Q: What does PET-OMat-S (machine-learned potential) give for Zn4S3Te (space group Pm)?
A: The min. optical phonon freq. at Γ (imag. as negative) is 45.51 cm⁻¹.